DFT results

Compound & System & Theory & Remark & Core-level F 1s binding-energy shift (relative to F bonded to C in gaseous Hhfac, a mean over 6 such atoms, after adding the adsorbate-free surface's work function) [eV] & Initial-state part of the F 1s shift (relative to F bonded to C in gaseous Hhfac, a mean over 6 such atoms, after adding the adsorbate-free surface's work function) [eV] & Final-state (screening) part of the F 1s shift (relative to F bonded to C in gaseous Hhfac, a mean over 6 such atoms, after adding the adsorbate-free surface's work function) [eV] \\
\hline
TiN(111) slab capped by a complete layer of NH in place of the next N plane & F atom (bonded to C; one of 6 alike) of intact adsorbed hexafluoroacetylacetone (enol), θ = 1.08 nm⁻² & r2SCAN ΔSCF on r2SCAN+rVV10 geometries & not checked against measurements; an idealized termination; a bond of the surface opens & -3.84 & -2.30 & -1.54 \\